Computed values

1. amorphous In-Ga-O with In:Ga = 2:1, Ga atom (neighbours O at 1.83, 1.86, 2.08 and 2.11 Å; H at 1.54 Å; nearest metal In at 3.20 Å; 1.54 Å from the defect) at an O vacancy holding two H (charge 0; as two H on metals; the missing O was bonded to 1 In and 2 Ga; nearest metals Ga at 1.9 Å, Ga at 2.0 Å, In at 2.5 Å, In at 3.1 Å and In at 3.3 Å): r2SCAN (remark: not checked against measurements; a learned potential made the glass; with the core hole its sign may differ) initial-state ΔBE(Ga 1s) vs. the Ga mean in the defect-free film -0.24 eV, initial-state gallium 1s core-electron binding energy minus that of the same atom without the defect -0.37 eV
2. amorphous In-Ga-O with In:Ga = 1:1, Ga atom (bonded to 4 O; 3.55 Å from the defect) at an O vacancy (charge 0; the missing O was bonded to 1 In and 2 Ga; nearest metals In at 1.5 Å, Ga at 1.8 Å, Ga at 2.5 Å, Ga at 3.0 Å and Ga at 3.6 Å): r2SCAN (remark: not checked against measurements; a learned potential made the glass; with the core hole its sign may differ) initial-state ΔBE(Ga 1s) vs. the Ga mean in the defect-free film 0.13 eV, initial-state gallium 1s core-electron binding energy minus that of the same atom without the defect 0.11 eV
3. amorphous Ga-Zn-O with Ga:Zn = 2:1, Ga atom (bonded to 5 O; 3.79 Å from the defect) at an O vacancy (charge 0; the missing O was bonded to 2 Ga and 1 Zn; nearest metals Ga at 1.5 Å, Ga at 1.6 Å, Zn at 1.6 Å, Zn at 3.7 Å and Ga at 3.8 Å): r2SCAN (remark: not checked against measurements; a learned potential made the glass; with the core hole its sign may differ) initial-state ΔBE(Ga 1s) vs. the Ga mean in the defect-free film 0.06 eV, initial-state gallium 1s core-electron binding energy minus that of the same atom without the defect -0.11 eV
4. a-In–Ga–Zn–O with cation ratio In:Ga:Zn = 1:4:1, Ga atom (bonded to 4 O; 2.85 Å from the defect) at interstitial H (charge +1; as a hydroxyl; nearest metals Ga at 2.4 Å, In at 2.8 Å, Ga at 2.8 Å, Ga at 3.0 Å and In at 3.1 Å): r2SCAN (remark: not checked against measurements; a learned potential made the glass; without the cell's charged background, about 0.2 eV higher per unit of positive charge; with the core hole its sign may differ) initial-state ΔBE(Ga 1s) vs. the Ga mean in the defect-free film 0.22 eV, initial-state gallium 1s core-electron binding energy minus that of the same atom without the defect 0.16 eV